Calculated properties

| formula | system | method | remark | isotropic ¹⁷O hyperfine coupling [MHz] | principal ¹⁷O hyperfine value (smallest in size) [MHz] | principal ¹⁷O hyperfine value (middle in size) [MHz] | principal ¹⁷O hyperfine value (largest in size) [MHz] |
|---|---|---|---|---|---|---|---|
| amorphous GaZnO_x (Ga/Zn = 2/1) | O atom (neighbours Ga at 1.82 Å (which has 3 O), Ga at 1.88 Å (4 O), Zn at 2.01 Å (4 O); 1.62 Å from the defect) at an O vacancy (charge +1; the missing O was bonded to 3 Ga; nearest metals Ga at 1.5 Å, Ga at 2.2 Å, Ga at 2.6 Å, Zn at 3.3 Å and Ga at 3.3 Å) | HSE06 on r2SCAN geometries | not checked against measurements; a learned potential made the glass; this form is never the stable one in HSE06 | -48.6 | -38.6 | -39.0 | -68.2 |